zirconium palladium antimonide ZrPd2Sb (#194) by HSE06 -> density of states within about 0.2 eV of the Fermi energy 0.464 states/eV per atom